Calculated properties

AgAl2Sc [Pnma]
functional: r²SCAN
remark: metallic, and in good metals electrons carry most of the heat
K/G: 1.58
longitudinal speed of sound: 6.04 km s⁻¹
sound velocity vT (shear mode): 3.54 km s⁻¹
average elastic wave velocity vm: 3.92 km s⁻¹
Debye temperature: 446 K
minimal lattice thermal conductivity (k_min): 1.1 W m-1 K-1

Br6InNa2Sc [R3]
functional: r2SCAN+rVV10
nearest-neighbour Sc–Br distance: 2.64 Å
nearest-neighbour Na–Br distance: 2.89 Å
nearest-neighbour In–Br distance: 3.10 Å

Au2La3Si4Zn2 [Immm]
functional: r²SCAN
remark: metallic, and in good metals electrons carry most of the heat
K/G: 1.72
longitudinal speed of sound: 4.72 km s⁻¹
sound velocity vT (shear mode): 2.70 km s⁻¹
average elastic wave velocity vm: 3.00 km s⁻¹
Debye temperature: 323 K
minimal lattice thermal conductivity (k_min): 0.74 W m-1 K-1

C14H13NO3S [P-1]
functional: r2SCAN+rVV10
rigidity modulus: 4.8 GPa
Young's modulus of elasticity: 12.8 GPa
Poisson's ratio (μ): 0.32
ρ_calc: 1.51 g/cc
bulk modulus (K): 11.4 GPa
universal anisotropy: 5.0